Calculated properties

Task: estimate the DFT (r2SCAN) result for Pd3Te4 (P-3m1).
Answer: shear modulus 25 GPa and Young's modulus 69 GPa

Task: estimate the DFT (r2SCAN) result for the (101) Ga5As3Te3 surface (Cm).
Answer: surface energy 0.51 J/m2

Q: What does DFT (r2SCAN) give for MgAg4In (C2/m)?
A: The mean energy of a set of vacancies is 0.57 eV.

Task: estimate the DFT (r2SCAN) result for AuGaTe (P-3m1).
Answer: density 7.32 g/cm³, energy above competing phases 162 meV/atom and cohesive energy 2.96 eV/atom

Task: estimate the r2SCAN+rVV10 result for Li2HfO3 (C2/m).
Answer: formation energy -3.06 eV/atom
In experiments on Li2HfO3 (monoclinic, C2/c), the formation enthalpy is -1774 kJ/mol, or -3.0644 eV/atom (298 K).

Q: What does HSE06 with spin-orbit coupling give for BiInS2 (P21/m)?
A: The calculated band gap is 0.00 eV.

Q: What does DD-RSH-CAM with spin-orbit coupling give for ordered Sr0.5Ca0.5O2 (C2)?
A: The calculated band gap is 7.52 eV.

Task: estimate the DFT (r2SCAN) result for the (011) MnP-type IrSi surface (Pnma) (remark: on (011), next to Ir).
Answer: energy of H2's fragments side by side in r2SCAN -0.24 eV

Task: estimate the DFT (r2SCAN) result for Dy4Pd3AgBi4 (P-43m) (remark: 4f levels left out).
Answer: calculated band gap 0.00 eV

Task: estimate the r2SCAN+rVV10 result for In7GaTe4Se16 (I-4).
Answer: volume 28.1 Å³/atom

Task: estimate the DFT (r2SCAN) result for Ca2CuIn3 (Cm).
Answer: volume 24.7 Å³/atom

Q: What does r2SCAN+rVV10 give for a neutral V_In center in HgIn2Se4 (I-4) (at the In-rich extreme)?
A: The formation energy is 3.63 eV.

Task: estimate the r2SCANh result for Rh2Ge (Pnma).
Answer: calculated band gap 0.00 eV

Task: estimate the DFT (r2SCAN) result for Mg2ZrTl (P4/mmm) (remark: the magnetic order is undecided).
Answer: magnetic moment 0.00 μB/atom

Q: What does hybrid DFT (HSE06) give for Cu2SiSe3 (Cc)?
A: The calculated band gap is 1.46 eV.

Task: estimate the DFT (r2SCAN) result for Ti3Ni4Ga2 (R-3m).
Answer: formation energy -0.43 eV/atom